Formula, Space group, Case, Functional, Remark, Result
MgAg5Bi2Se8, P1, close pair, DFT-PBEsol, doubtful: the reference from which the result counts may be unsound, binding energy E_b of the defect pair (negative for attraction) -0.058 eV
Y2Rh2In, C2/m, "Sc substituting for Y, 1 in 12", r2SCAN+SOC, doubtful: it includes the strain energy of another functional's geometry, substitutional energy 0.21 eV
monoclinic ordered PbS0.6Se0.4, C2/m, -, DFT-PBEsol, -, lowest optical-branch frequency at the BZ center (negative for an imaginary mode) 40.28 cm^-1
CoPtPdNi, I-4m2, "(100) surface, 7.5 Å film", hybrid DFT (HSE06), doubtful: it includes the strain energy of another functional's geometry, γ_surf 1.61 J/m²